formula  case  method  remark  result
one extra Zn atom in 7% F fluorosilicate glass (SiOF)  q = 0, average of the lowest-energy sites of the cells  PBEsol on r²SCAN geometries  not checked against measurements; the glass is a bond-switching model  solution energy relative to bulk Zn 1.56 eV; E_sol vs. isolated Zn atom -0.02 eV
SiO₂ glass with six Si atoms per OH group (represented by Si₃₆O₇₅H₆)  one Ne atom, at the minimum-energy site of one simulation cell, centre 3.27 Å from the closest atom of the guest-free glass, closest contact Ne···O = 3.27 Å  r²SCAN on r²SCAN+rVV10 geometries  not checked against measurements; the glass is a bond-switching model  insertion energy (from the gas phase, negative when bound) -0.07 eV
an extra Zn atom in amorphous TiN  relaxed from the largest voids, mean over sites  RPBE on r²SCAN geometries  not checked against measurements; a learned potential made the glass  solution energy relative to bulk Zn 1.54 eV
interstitial Bi atom in organosilicate glass (SiCOH) with 25% CH₂ bridges  q = +3, midgap Fermi level, mean over the most stable site in each supercell  PBEsol on r²SCAN geometries  not checked against measurements; the glass is a bond-switching model  solution energy relative to bulk Bi 8.34 eV; E_sol vs. isolated Bi atom 5.44 eV